Simulation summary

| Crystal | Case | Functional | Remark | Result |
|---|---|---|---|---|
| interstitial B at the coincidence interface of tetragonal MoSi2(110) with N-terminated wurtzite AlN(000-1) | 0.71 nm² of interface per solute atom, surface cell ratio 4:9, relative rotation 0.1°, residual AlN strain -2.8% / -3.1% | r2SCAN meta-GGA | not checked against measurements; an idealized interface, with no sites tried inside the AlN; the fracture surfaces are metastable; the conductor would break within itself first; includes a transfer of charge that parted faces wouldn't have | free-surface segregation energy from an interstitial site in bulk MoSi2 (negative if bound), solute on the AlN fracture surface -6.24 eV |
| a single Au adatom at an A step (with a square microfacet) of Rh(111) | - | DFT (PBEsol) | the same calculation in r2SCAN+rVV10 missed its lab check on barriers | hopping activation energy on the upper side of the step, on the terrace 0.136 eV; Ea for hopping along the step foot 0.443 eV; Ea for step descent by hopping (initial state at the upper step edge) 0.299 eV; excess energy of the hop-down transition state over the terrace-hop transition state 0.145 eV; step-descent barrier by exchange, from the upper step edge 0.868 eV; Ehrlich–Schwoebel barrier for exchange (step-descent saddle energy minus terrace saddle energy) 0.713 eV |